First-principles data

Calculations on Pd₂Rh₃ [R3̄m, no. 166] with DFT-r2SCAN yield a Rh 4d projected DOS at the Fermi level (states/eV per Rh atom) of 1.25 and a Pd 4d projected DOS at the Fermi level (states/eV per Pd atom) of 1.25.

Calculations on Zn₆CuRhSr₂ [Fm3̄m, no. 225] with DFT-r2SCAN yield a Sr 4d projected DOS at the Fermi level (states/eV per Sr atom) of 0.59, a Rh 4d projected DOS at the Fermi level (states/eV per Rh atom) of 0.45, a Cu 3d projected DOS at the Fermi level (states/eV per Cu atom) of 0.042 and a Zn 3d projected DOS at the Fermi level (states/eV per Zn atom) of 0.004.

With DFT-r2SCAN, we obtain for Ag₆S₂F₃ [P1̄, no. 2] an Ag 4d projected DOS at the Fermi level (states/eV per Ag atom) of 0.26, a S 3p projected DOS at the Fermi level (states/eV per S atom) of 0.76 and a F 2p projected DOS at the Fermi level (states/eV per F atom) of 0.13.

With DFT-r2SCAN, we obtain for Zn7Ga3 [P-1] a Zn 3d projected DOS at the Fermi level (states/eV per Zn atom) of 0.009, a Ga 4s projected DOS at the Fermi level (states/eV per Ga atom) of 0.064 and a Ga 4p projected DOS at the Fermi level (states/eV per Ga atom) of 0.35.

With DFT-r2SCAN, we obtain for Bi₂Sc₅As [Pnma, no. 62] a Sc 3d projected DOS at the Fermi level (states/eV per Sc atom) of 1.01, a Bi 6s projected DOS at the Fermi level (states/eV per Bi atom) of 0.004, a Bi 6p projected DOS at the Fermi level (states/eV per Bi atom) of 0.062, an As 4s projected DOS at the Fermi level (states/eV per As atom) of 0.005 and an As 4p projected DOS at the Fermi level (states/eV per As atom) of 0.052.

Calculations on AlNi₉As₂ [P4/mmm, no. 123] with DFT-r2SCAN yield a Ni 3d projected DOS at the Fermi level (states/eV per Ni atom) of 0.51, an Al 3p projected DOS at the Fermi level (states/eV per Al atom) of 0.086, an As 4s projected DOS at the Fermi level (states/eV per As atom) of 0.010 and an As 4p projected DOS at the Fermi level (states/eV per As atom) of 0.29.

Calculations on Ca3Pd4In4 [Immm] with DFT-r2SCAN yield a Ca 3d projected DOS at the Fermi level (states/eV per Ca atom) of 0.28, a Pd 4d projected DOS at the Fermi level (states/eV per Pd atom) of 0.19, an In 5s projected DOS at the Fermi level (states/eV per In atom) of 0.076 and an In 5p projected DOS at the Fermi level (states/eV per In atom) of 0.58.

Calculations on Co₂CeSi₂ [I4/mmm, no. 139] with DFT-r2SCAN yield a Ce 5d projected DOS at the Fermi level (states/eV per Ce atom) of 0.63, a Ce 4f projected DOS at the Fermi level (states/eV per Ce atom) of 1.43, a Co 3d projected DOS at the Fermi level (states/eV per Co atom) of 0.68 and a Si 3p projected DOS at the Fermi level (states/eV per Si atom) of 0.31.